Calculated properties

α-Al2O3 in R-3c, #167, nearest-neighbor Ga_Al–Zn_Al pair, charge 0, spin 1/2, about C1 symmetry
functional: PBEsol on HSE06 geometries
remark: HSE06, which gave the structure, may spread the hole too far
net spin on all the Al atoms: -0.01 electrons
net spin on all the Ga atoms: 0.00 electrons
net spin on all the O atoms: 0.91 electrons
net spin on all the Zn atoms: 0.10 electrons

AlN, nearest-neighbor Ca_Al–Li_Al pair, charge 0, spin 1/2, about C1 symmetry
functional: DD-PBE0 on HSE06 geometries
net spin on all the Al atoms: 0.04 electrons
net spin on all the Ca atoms: 0.01 electrons
net spin on all the Li atoms: 0.05 electrons
net spin on all the N atoms: 0.90 electrons